HSE06@PBE gives the (001) surface of wolframite InNbO4 (5.2-Å-thick slab) an EA of 3.80 eV. HSE06@PBE gives the (110) surface of zinc-blende SiGe (F-43m) (15.9 Å film, hydrogen-capped) an EA of 3.30 eV. RPBE+D3 gives the (010) surface of In2AlPAs2 (Cm) (6.3-Å-thick slab) an EA of 4.45 eV. r2SCAN gives the (110) surface of C (Fd-3m) (7.5 Å film, hydrogen-capped) an EA of 0.62 eV.